Computed values

| Formula | Symmetry | System | Theory | Remark | Result |
|---|---|---|---|---|---|
| monoclinic divanadium trioxide | C2/c, No. 15 | gap: own, wavelength: 589, thickness: 500 | r²SCAN+U with independent particles and r²SCAN+U's gap, at long wavelengths | - | n(0) (IPA) 2.77; Δn(ω→0) in the IPA 0.512 |
| (3 3 1)-oriented cubic YAl3N4 surface | P-43m, No. 215 | - | r²SCAN | may be polar | surface formation energy 1.93 J m⁻² |
| monoclinic Cs2PaF7 | C2/c, No. 15 | - | HSE06 | - | calculated electronic band gap 6.28 eV |
| (0 1 1)-oriented triclinic Ba13Nb14O42 surface | P-1, No. 2 | - | r²SCAN | - | surface formation energy 1.39 J m⁻² |
| CaMgF4 | P2/c | - | r²SCAN | - | modulus of rigidity (G) 41 GPa; Young's modulus 104 GPa |
| Y2GaS | Cmcm | - | r²SCAN | - | formation energy from the elements -1.54 eV/atom |
| hexagonal Mn3N | P6322, No. 182 | - | r²SCAN | - | B0 92 GPa |
| (1 0 1)-oriented orthorhombic GeI3 surface | Pnma, No. 62 | - | r²SCAN+rVV10 | - | surface formation energy 0.11 J m⁻² |